Simulation summary

## h-boron nitride in P63/mmc, hexagonal, pressurized to 8 GPa
r2SCAN0 results
remark: doubtful: the step to a band edge, which was taken from another method's bands, may not hold here
calculated band gap: 6.54 eV
measured: BN (hexagonal (α-BN), P63/mmc) at ambient pressure: band gap = 6.0 eV (approximate)

## HfTi3CN in Amm2, orthorhombic
HSE results
calculated band gap: 0.00 eV

## Ca2IrNiO6 in I4/m
HSE results
remark: doubtful: the run may have ended in a false, metastable or unconverged electronic or spin state
calculated band gap: 0.49 eV

## intermetallic Fe3CoSn8 in P422, tetragonal
BLYP results
remark: not the ground state
calculated band gap: 0.00 eV

## Rb2AsOF5 in I4mm, tetragonal, -0.5% biaxial strain parallel to (110)
HSE results
calculated band gap: 5.47 eV

## strontium magnesium oxide SrMg7O8 in P3m1, trigonal
r2SCAN0+SOC results
calculated band gap: 5.69 eV

## ordered Sc0.5Ga0.25Al0.25N in P4/mmm, tetragonal, +2.4% biaxial strain parallel to (001)
r2SCAN50 results
calculated band gap: 4.49 eV

## GaBiO4 in Cmmm, +6.75% shear strain between [100] and [001]
BEEF-vdW results
calculated band gap: 0.00 eV

## ordered GaAs0.5Sb0.5 in Cm, monoclinic
CAM-B3LYP results
calculated band gap: 2.99 eV
measured: GaAs0.5Sb0.5 (alloy, F-43m): band gap = 0.81 eV

## intermetallic ScPtRh2 in P4/mmm, tetragonal, pressurized to 10 GPa
HSE results
calculated band gap: 0.00 eV

## Gd3CuAg2O6 in C2/m
DD-RSH-CAM results
calculated band gap: 4.40 eV

## barium aluminum oxide Ba2Al2O5 in I-42m, tetragonal
HSE results
calculated band gap: 4.37 eV

## Sn4Se7S in R3m
rVV10 results
calculated band gap: 0.00 eV

## magnesium zinc chloride MgZn2Cl6 in C2/m, monoclinic
LMBJ results
calculated band gap: 6.69 eV

## strontium lead selenide SrPbSe2 in C2/m, monoclinic, using the SrSnSe2 cell parameters
WC results
calculated band gap: 0.80 eV

## K2PbSSe in P21/m, monoclinic
evGW0@r2SCAN results
calculated band gap: 2.33 eV